In<sub>2</sub>GaAs<sub>2</sub>Sb [Imm2], under biaxial strain of +0.75% in the (001) plane by MACE-MPA-0 (machine-learned potential) -> E<sub>strained</sub> − E<sub>unstrained</sub> 0.563 meV/atom, average in-plane normal stress (+ tensile, − compressive) 0.401 GPa
MnZrO<sub>3</sub> [R3c], under biaxial strain of -3% in the (0001) plane by MACE-MPA-0 (machine-learned potential) -> E<sub>strained</sub> − E<sub>unstrained</sub> 20.60 meV/atom, average in-plane normal stress (+ tensile, − compressive) -8.361 GPa
paraelectric lithium metaniobate [R-3c], under biaxial strain of +0.5% in the (11-20) plane by DFT (PBE) -> E<sub>strained</sub> − E<sub>unstrained</sub> 0.479 meV/atom, average in-plane normal stress (+ tensile, − compressive) 1.539 GPa
ordered Sc<sub>0.75</sub>Al<sub>0.25</sub>N [R-3m], [11-20] axis strained uniaxially by -1% by PET-OMAD-S (machine-learned potential) -> E<sub>strained</sub> − E<sub>unstrained</sub> 1.278 meV/atom, uniaxial stress σ (positive in tension) -3.946 GPa
ordered Cd<sub>0.4</sub>Zn<sub>0.6</sub>Se<sub>0.8</sub>Te<sub>0.2</sub> [Imm2], under biaxial strain of -1.5% in the (001) plane by DFT (PBE) -> E<sub>strained</sub> − E<sub>unstrained</sub> 2.365 meV/atom, average in-plane normal stress (+ tensile, − compressive) -0.874 GPa
ordered AlTa<sub>0.5</sub>Nb<sub>0.5</sub>N<sub>2</sub>O [P1], [100] axis strained uniaxially by -2.4% by DFT (PBE) -> E<sub>strained</sub> − E<sub>unstrained</sub> 3.488 meV/atom, uniaxial stress σ (positive in tension) -2.691 GPa
Ba2Pd4PAs3 [P4mm], +1% biaxial strain in the (110) plane by PET-OMat-S (machine-learned potential) -> E<sub>strained</sub> − E<sub>unstrained</sub> 1.229 meV/atom, average in-plane normal stress (+ tensile, − compressive) 0.819 GPa
ordered Mg<sub>2</sub>Sn<sub>0.5</sub>Si<sub>0.5</sub>O<sub>4</sub> [F-43m], -2.4% (001) biaxial strain, out-of-plane dimension fixed by rigid-ion Morse (force field) -> E<sub>strained</sub> − E<sub>unstrained</sub> 13.87 meV/atom, average in-plane normal stress (+ tensile, − compressive) -9.188 GPa
ordered ZnS<sub>0.4</sub>Se<sub>0.4</sub>Te<sub>0.2</sub> [R3m], +2.4% (10-10) biaxial strain, out-of-plane dimension fixed by Stillinger-Weber (force field) -> E<sub>strained</sub> − E<sub>unstrained</sub> 15.48 meV/atom, average in-plane normal stress (+ tensile, − compressive) 4.305 GPa
strontium titanium trioxide (SrTiO<sub>3</sub>) [P4mm], under biaxial strain of -0.8% in the (001) plane by DFT (PBE) (remark: doubtful: it includes the strain energy of another functional's geometry) -> E<sub>strained</sub> − E<sub>unstrained</sub> 5.587 meV/atom
Co3NiSi8 [C2/m], +0.5% biaxial strain in the (001) plane by GFN1-xTB (tight binding) -> E<sub>strained</sub> − E<sub>unstrained</sub> 0.344 meV/atom, average in-plane normal stress (+ tensile, − compressive) 0.790 GPa
ordered AlP<sub>0.5</sub>As<sub>0.5</sub> [P-4m2], +5.4% shear, axes [100] and [001] by PET-MAD-S 1.6 (machine-learned potential) -> E<sub>strained</sub> − E<sub>unstrained</sub> 11.55 meV/atom, shear stress σ<sub>s</sub> 3.138 GPa
lanthanum yttrium sulfide (LaYS<sub>3</sub>) [P3m1], [11-20] axis strained uniaxially by +1% by DFT-LDA -> E<sub>strained</sub> − E<sub>unstrained</sub> 0.216 meV/atom, uniaxial stress σ (positive in tension) 0.305 GPa
ordered In<sub>0.5</sub>Ga<sub>0.25</sub>Al<sub>0.25</sub>N [Pm], [001] axis strained uniaxially by +2% by PET-MAD-S 1.6 (machine-learned potential) -> E<sub>strained</sub> − E<sub>unstrained</sub> 3.536 meV/atom, uniaxial stress σ (positive in tension) 4.274 GPa
Sn2Si3C4Ge [Cm], +2% biaxial strain in the (001) plane by DFT (PBEsol) -> E<sub>strained</sub> − E<sub>unstrained</sub> 8.068 meV/atom, average in-plane normal stress (+ tensile, − compressive) 4.835 GPa
rutile tin(IV) oxide [P4<sub>2</sub>/mnm], under biaxial strain of +1.2% in the (001) plane by LAK -> E<sub>strained</sub> − E<sub>unstrained</sub> 3.213 meV/atom, average in-plane normal stress (+ tensile, − compressive) 3.756 GPa
epsilon-indium(II) selenide, +2% (0001) biaxial strain, out-of-plane dimension fixed by PBE+D3(BJ) -> E<sub>strained</sub> − E<sub>unstrained</sub> 5.099 meV/atom, average in-plane normal stress (+ tensile, − compressive) 1.594 GPa
Na2In2GeS6 [Cc], +1.6% uniaxial strain along [001], other dimensions held by DFT (PBEsol) -> E<sub>strained</sub> − E<sub>unstrained</sub> 0.627 meV/atom, uniaxial stress σ (positive in tension) 0.694 GPa
Sr<sub>2</sub>TiSnO<sub>6</sub> [P4/mmm], +3.38% shear, axes [001] and [100] by rigid-ion Morse (force field) -> E<sub>strained</sub> − E<sub>unstrained</sub> 4.734 meV/atom, shear stress σ<sub>s</sub> 3.514 GPa
Ba<sub>2</sub>TiSnO<sub>6</sub> [Fm-3m], +1.6% (001) biaxial strain, out-of-plane dimension fixed by rigid-ion Morse (force field) -> E<sub>strained</sub> − E<sub>unstrained</sub> 7.225 meV/atom, average in-plane normal stress (+ tensile, − compressive) 5.162 GPa
β-quartz silicon(IV) oxide, [11-20] axis strained uniaxially by -1% by Tersoff (force field) -> E<sub>strained</sub> − E<sub>unstrained</sub> 0.380 meV/atom, uniaxial stress σ (positive in tension) -0.841 GPa
cubic K2SnBr6 [Fm-3m], +0.75% biaxial strain in the (001) plane by DFT (PBEsol) -> E<sub>strained</sub> − E<sub>unstrained</sub> 0.137 meV/atom, average in-plane normal stress (+ tensile, − compressive) 0.130 GPa
PtAg<sub>2</sub>Cu<sub>3</sub> [Cm], +3% shear, axes [001] and [010] by PET-OMAD-S (machine-learned potential) -> E<sub>strained</sub> − E<sub>unstrained</sub> 2.245 meV/atom, shear stress σ<sub>s</sub> 1.729 GPa
CoNiSi4 [C2/m], -3% biaxial strain in the (010) plane by GFN1-xTB (tight binding) -> E<sub>strained</sub> − E<sub>unstrained</sub> 15.27 meV/atom, average in-plane normal stress (+ tensile, − compressive) -6.047 GPa